Simulation summary

According to r2SCAN+rVV10, Pb3SnSe2Te2 (Cm) (remark: doubtful: it includes the strain energy of another functional's geometry) has a formation energy of -0.5 eV per atom. According to DFT (r2SCAN), ZrTa2N (P4/nmm) has a formation energy of -1.0 eV per atom. At the PET-OMat-S (machine-learned potential) level, TiCo2CuAlGa (Pmc2_1) ((2,2) superlattice) shows a formation energy of -0.3 eV per atom. At the DFT (PBEsol) level, TaVSi4 (P4/mmm) (1 + 1 superlattice) shows a formation energy of -0.5 eV per atom. At the hybrid DFT (HSE06) level, BaSrS6 (Pc) (2 + 2 superlattice) shows a formation energy of -1.1 eV per atom. According to DFT (r2SCAN), BaCaAg (Cmcm) has a formation energy of -0.2 eV per atom. At the hybrid DFT (HSE06) level, MgSnO3 (Cmcm) shows a formation energy of -2.0 eV per atom. At the DFT (r2SCAN) level, TaNbIr6 (P-6m2) ((1,1) superlattice) shows a formation energy of -0.7 eV per atom. At the DFT (PBEsol) level, Eu4Bi2O (I4/mmm) shows a formation energy of -1.6 eV per atom. At the MACE-MPA-0 (machine-learned potential) level, PtAuAg2 (R3m) shows a formation energy of 0.0 eV per atom. At the DFT (PBEsol) level, RuAl2 (Pnma) shows a formation energy of -0.6 eV per atom. According to DFT (r2SCAN), SmInTe2 (R-3m) has a formation energy of -1.1 eV per atom. According to DFT (r2SCAN), Sc4Ag2MgCu (Amm2) ((1,1) superlattice) has a formation energy of -0.2 eV per atom. At the DFT (PBEsol) level, TiGaRuIr (P3m1) ((3,3) superlattice) shows a formation energy of -0.7 eV per atom. According to MACE-MPA-0 (machine-learned potential), IrPtSi2 (Pmc2_1) ((1,1) superlattice) has a formation energy of -0.7 eV per atom. According to optPBE-vdW, Mo2FeCoIr4 (Pmmm) ((2,2) superlattice) has a formation energy of -0.2 eV per atom.